First-principles data

Formula  Method  Remark  Result
Ge replacing one P atom in isolated phosphorene  r2SCAN+rVV10  not checked against measurements  formation energy when neutral (from diamond-structure Ge and black P) 0.91 eV; formation energy when neutral (with P from the monolayer itself and the rest from the elements) 1.00 eV
S-for-Se substitution in a suspended 2H Janus MoSSe monolayer  DFT-HSE06  not checked against measurements  formation energy when neutral (from α-S and solid Se) -0.37 eV
O_S–V_S complex with the vacancy across the layer in free-standing monolayer 2H-MoS2  rev-vdW-DF2  not checked against measurements  formation energy when neutral (from O2 gas and α-S) 1.37 eV
(CH)_Te in free-standing monolayer GaTe  DFT-HSE06  a lower bound, as the guest's own compounds aren't counted; not checked against measurements  formation energy when neutral (Ga-rich, with C from graphite and H from H2 gas) 1.83 eV; formation energy when neutral (Te-rich, with C from graphite and H from H2 gas) 2.76 eV
N substitutional at the Si site of freestanding single-layer MoSi2N4  rev-vdW-DF2  not checked against measurements  formation energy when neutral (from N2 gas and diamond-structure Si) 8.82 eV
adsorbed F atom on suspended monolayer GeS with the puckered, black-phosphorus-like structure  r2SCAN+rVV10  not checked against measurements  formation energy when neutral (from F2 gas) -2.38 eV
N2 on Se's site in free-standing monolayer 2H-WSe2  r2SCAN+rVV10  the same atoms are lower as another defect; a lower bound, as the guest's own compounds aren't counted; not checked against measurements  formation energy when neutral (W-rich, with N from N2 gas) 2.18 eV; formation energy when neutral (Se-rich, with N from N2 gas) 2.99 eV
I on S's site in free-standing monolayer 2H-WS2  rev-vdW-DF2  not checked against measurements  formation energy when neutral (from solid I and α-S) 2.82 eV
Al adatom on a freestanding InSe monolayer  rev-vdW-DF2  depends on the cell's size; the same atoms are lower as another defect; not checked against measurements  formation energy when neutral (from fcc Al) 1.59 eV
substitutional defect Sb_Mo in an unsupported 2H-MoSe2 sheet one monolayer thick  r2SCAN+rVV10  not checked against measurements  formation energy when neutral (from solid Sb and bcc Mo) 4.79 eV
adsorbed H atom on suspended monolayer SnS with the puckered, black-phosphorus-like structure  DFT-HSE06  not checked against measurements  formation energy when neutral (from H2 gas) 1.41 eV
O2 on S's site in free-standing monolayer 1T-PtS2  DFT-HSE06  a hybrid suits the metal reservoir poorly; not checked against measurements  formation energy when neutral (from O2 gas and α-S) -0.30 eV